Computed values

DFT-r2SCAN gives CaRu4Zn2Ge2 (I4/mmm) a largest site-resolved magnetic moment of 0.78 μ_B, a μ_0M_s of 0.28 T, a spin polarization ratio at the Fermi energy (absolute value) of 57 % and a FM stabilisation energy against the most favourable competing order of 0.0 meV per magnetic atom. PBEsol+DMFT at 600 K, paramagnetic predicts that NaNi2O4 (P2_1/m) has a largest DMFT instantaneous on-site magnetic moment (z component) of 1.34 μ_B, a maximum persistent local magnetic moment along one axis in the paramagnetic state (DMFT) of 0.9 μ_B and a charge gap of the paramagnetic DMFT solution of 0.2 eV. DFT-r2SCAN predicts that Fe9Rh7 (Pm-3m) has a largest site-resolved magnetic moment of 3.37 μ_B, a μ_0M_s of 1.98 T, a spin polarization ratio at the Fermi energy (absolute value) of 73 % and a FM stabilisation energy against the most favourable competing order of 46 meV per magnetic atom. r2SCAN+rVV10 gives KReN2 (R-3m) a calculated band gap of 0.00 eV. DFT-r2SCAN predicts that GdAuAl2 (Cmcm) has a formation energy from the elements of -0.70 eV/atom. r2SCAN+U gives CoAlF6 (P-1) a largest site-resolved magnetic moment of 3.19 μ_B, a μ_0M_s of 0.00 T and a FM stabilisation energy against the most favourable competing order of -2.3 meV per magnetic atom. DFT-r2SCAN predicts that double perovskite Ca2FeReO6 has a largest altermagnetic splitting between spin-up and spin-down bands of 0.20 eV, an avg. altermagnetic splitting ΔE_avg of 0.040 eV and an energy by which the lowest altermagnetic ordering is favored over its best non-AM competitor of 10.4 meV per magnetic atom. DFT-PBE gives MnNiRhSn (F-43m) a net magnetic moment μ of 1.09 μB/atom. In experiments on MnNiRhSn (L2_1 Heusler, Fm-3m), the saturation moment per atom is 1.01 μB. DFT-r2SCAN predicts that La2NiCrO6 (P-1) has a mass per unit volume of 6.91 g/cm³, a decomposition energy (negative if stable) of 3 meV/atom and a cohesive energy of the solid of 6.14 eV/atom. DFT-r2SCAN predicts that NdYOs3Si3 (P4/nmm) (ISPIN = 1) has a mass per unit volume of 10.16 g/cm³ and a N(EF) of 0.611 per eV per atom. r2SCAN+rVV10 predicts that Tl2Cd2Hf3S9 (C2/m) has a mean atomic volume of 22.5 Å3/atom. r2SCAN+rVV10 gives NdC4SeBr (Pm) a mean atomic volume of 19.5 Å3/atom. r2SCAN+U predicts that Li7Ni3O10 (C2/m) has a mean atomic volume of 7.9 Å3/atom. DFT-r2SCAN predicts that Ba2Sc2O5 (P4/mmm) has a mass per unit volume of 5.23 g/cm³, a decomposition energy (negative if stable) of 48 meV/atom and a cohesive energy of the solid of 6.32 eV/atom. r2SCAN+U predicts that Ca2CoVO5 (Ima2) has a largest site-resolved magnetic moment of 2.44 μ_B, a μ_0M_s of 0.00 T and a FM stabilisation energy against the most favourable competing order of -28 meV per magnetic atom. DFT-HSE06 gives Cu2PtCl6 (Pnnm) a calculated band gap of 1.82 eV. DFT-r2SCAN predicts that silver selenide (P42_12) has a formation energy from the elements of -0.12 eV/atom. Experimentally, Ag2Se (P212121) has a formation enthalpy of -9 kcal/mol (298 K). DFT-HSE06 gives LiAuTe4 (P2/c) a calculated band gap of 0.59 eV. DFT-PBE gives BaRh4B4 (P42/n) a net magnetic moment μ of 0.00 μB/atom. r2SCAN+rVV10 gives SrBiO2I (I4mm) a net magnetic moment μ of 0.00 μB/atom. DFT-r2SCAN predicts that AgIn5Se8 (P-42m) has a mass per unit volume of 5.35 g/cm³, a decomposition energy (negative if stable) of 1 meV/atom and a cohesive energy of the solid of 3.15 eV/atom. r2SCAN+D3 predicts that MgBr2·9H2O (C2/c) has a formation energy from the elements of -1.17 eV/atom. a learned potential predicts that PtCuAl (P-3m1) (pair: Al Cu) has a MLIP-predicted minimum pair-swap energy ΔE_swap of 0.48 eV and an energy above this structure of the most favorable alternative small-cell ordering from a machine-learned interatomic potential of 21 meV/atom. DFT-HSE06 gives NbSiSeBr7 (C2) a calculated band gap of 2.31 eV.